Computed values

Task: estimate the r²SCAN-D4/SMD//B3LYP-D4 result for the aqueous cleavage of the Si-O bond of Si(CH3)3-OSi(CH3)3 by water (3 further explicit waters, in pure water, direct path with no adduct) (remark: this method missed its lab check).
Answer: Gibbs free energy of activation ΔG‡ at 25 °C for the greatest climb from the reactants or any previously reached minimum 150.0 kJ mol⁻¹ and log10 of the reaction rate per bond in 1/s from the Eyring equation for pure water at 25 °C -13.5

Q: What does r²SCAN+rVV10 give for the reaction Si-C + H2S → Si-SH + H-C of one molecule with one Si-C bond in a-SiCN:H with 39 at.% H (modeled as Si$_{36}$N$_{22}$C$_{28}$H$_{54}$) (product state for one representative 1.9 Å Si–C bond, attacked Si initially coordinated by 1 N and 3 C, leaving C by 1 H and 3 Si at 104°, 110° and 121° to that bond) (remark: the glass is a bond-switching model)?
A: The internuclear distance r between the attacked silicon and the leaving carbon is 2.75 Å, the interatomic distance from the attacked Si center to the S of the reacting molecule is 2.20 Å, the r(S_mol···H_transferred) is 2.87 Å and the internuclear distance r from the migrating H to the leaving-group C is 1.11 Å.

Task: estimate the rev-vdW-DF2 result for an ordered monolayer of the sulfonic acid C4H10O3S (R-SO3H → RSO3* + H*, R = butyl, H* on a surface anion) on bare monoclinic WO3(001) (1.84 molecules per nm², 1 per cell) (remark: this kind of calculation missed its lab check; such tilts were far too large; protons moved, so the layer isn't quite the equation's product).
Answer: cant angle of the chains from the surface normal 94 °

Task: estimate the PBEsol ΔSCF on r²SCAN+rVV10 geometries result for an O atom (in O2; bonded to O, and to Ir of the surface) of reacted O3 (split into O2 (on Ir) and O (on Ir)) on Ir(111)-(2×2)-O (θ = 1/4, fcc sites) (adsorption density 0.98 nm⁻²) (remark: other products may be lower).
Answer: binding energy of the O 1s photoemission line (zero at the Fermi level, calibrated using one measured line) 530.89 eV

Q: What does r²SCAN+rVV10//rev-vdW-DF2 give for the CH$_2$CCH$_2$ adsorbate on Pt(111) (remark: the same calculation in rev-vdW-DF2 missed its lab check)?
A: The E$_{ads}$ (negative if bound) is -2.86 eV and the formation energy with CH$_4$(g) and H$_2$(g) as reference states is 2.34 eV.

Q: What does HSE06 give for the Si–vacancy complex (Si$_{\mathrm{Zn}}$–Vac$_{\mathrm{Zn}}$) in wurtzite ZnO (charge +2, spin 1, about Cs symmetry, nucleus: O with 3 Zn at 2.00 to 2.01 Å, with the most spin, mean of 2 alike)?
A: The smallest-magnitude principal value of the ¹⁷O hyperfine tensor is 35.9 MHz, the ¹⁷O A-tensor eigenvalue of intermediate magnitude is 36.1 MHz, the ¹⁷O principal hyperfine coupling constant (largest in magnitude) is -153 MHz and the core-polarisation term of the isotropic ¹⁷O HFCC is 54.2 MHz.

Q: What does PBEsol on r²SCAN+rVV10 geometries give for a zero-bias (short-circuit) wurtzite AlN(0001) capacitor with two NiO$_2$-terminated LaNiO$_3$(001) contacts (8 cation planes thick, cubic perovskite LaNiO3 strained to fit the film, single domain) (remark: the same calculation in HSE06 missed its lab check; an electrode reconstructed; an interface reacted; sensitive to spin)?
A: The n-type SBH (polarization away from the interface) is 2.81 eV, the electron barrier Φ$_e$ at the interface with positive bound polarization charge is 2.97 eV, the hole injection barrier at the electrode from which the polarization points away is 1.41 eV and the hole barrier Φ$_h$ at the interface with positive bound polarization charge is 1.25 eV.

Task: estimate the HISS result for a +2 charged peroxide defect (self-trapped holes) in amorphous indium gallium zinc oxide (In:Ga:Zn = 2:3:1) (on atoms within a few Å of an O site at the VBM, initially bonded to Zn (1.90 Å), Zn (1.92 Å) and In (2.07 Å), E$_F$ at the CBM, relative to the defect-free film) (remark: a learned potential made the glass; not checked against measurements, and a related check on crystals missed; one site in one model).
Answer: E$_f$ (q = +2) 4.27 eV

Q: What does transition-state theory on CCSD(T)//PBE0-D3(BJ) give for the gas-phase reaction SnH3(NHtBu) → SnH2 + tBuNH2 (remark: not checked against measurements)?
A: The log10 of the high-pressure-limit rate constant in s⁻¹ at 200 °C is -8.0, the log10 of the high-pressure-limit rate constant in s⁻¹ at 300 °C is -4.3 and the log10 of the high-pressure-limit rate constant in s⁻¹ at 400 °C is -1.7.

Q: What does transition-state theory on HSE06-D3(BJ)//r²SCAN+rVV10 give for MoO2Cl2 adsorbed on a full inhibitor layer of CF3COOH (bound by CF3COOH + NH2* → C2O2F3* + NH3; 3.4 per nm²) on a-Si$_3$N$_4$ with an areal density of 4.3 per nm² for NH$_2$ and 4.3 per nm² for NH (supercell area of 1.16 nm²) (remark: not checked against measurements; one patch of a glass that a learned potential made; the slab has a lower form; with estimated vibrations)?
A: The Arrhenius activation energy of molecular desorption at 400 °C is 0.82 eV, the log10 of the rate coefficient for molecular desorption in s⁻¹ at 250 °C is 9.8, the log10 of the rate coefficient for molecular desorption in s⁻¹ at 400 °C is 11.6 and the log10 of the rate coefficient for molecular desorption in s⁻¹ at 550 °C is 12.7.

Task: estimate the r²SCAN + 3- and 4-phonon and isotope scattering result for zinc-blende InAs in F-43m (remark: not checked against measurements; the host's gap nearly or wholly closes in this functional).
Answer: mode-averaged phonon scattering rate at room temperature for a frequency of 0.5 THz 2.7 ns⁻¹, mode-averaged phonon scattering rate at room temperature for a frequency of 1 THz 5.0 ns⁻¹, mode-averaged phonon scattering rate at room temperature for a frequency of 1.5 THz 29 ns⁻¹ and mode-averaged phonon scattering rate at room temperature for a frequency of 2 THz 100 ns⁻¹

Q: What does ωB97X-D3(BJ) give for gaseous SiH(NH2)3 (name: triaminosilane)?
A: The zero-point energy E$_{ZP}$ is 2.405 eV.